Calculated properties

Calculations on an oxygen vacancy with H added, close to the interface between Al2O3 and As-terminated In0.5Ga0.5As(001) (2.8 Å into the amorphous Al2O3 from interface 1, the upper As-terminated (001) face of In0.5Ga0.5As against Al2O3) with TASK (remark: one site in one model; includes a wider rearrangement of the stack; the same calculation in HSE06 missed its lab check) yield an energy of the +1/-1 transition level relative to the valence-band edge of In0.5Ga0.5As of 0.65 eV.
Calculations on interstitial H near the interface of pseudomorphic In0.5Ga0.5As on InP(001) (3.4 Å into the InP from interface 1, bonded to 1 P at charge +1, bonded to 1 In at charge -1) with TASK (remark: one site in one model; its depth differs with its charge; the same calculation in HSE06 missed its lab check) yield an energy of the +1/-1 transition level relative to the valence-band edge of In0.5Ga0.5As of 0.75 eV.